formula  symmetry  theory  result
silicon carbide (SiC)  #44  PBE  maximum phonon frequency at Γ (simulation cell) 895.5 cm⁻¹; mixing energy relative to Si and C in the I4/mmm structure 44.62 meV per atom
Re2Al  #139  r2SCAN  average DOS within approximately ±0.4 eV of the Fermi level 0.417 states/eV per atom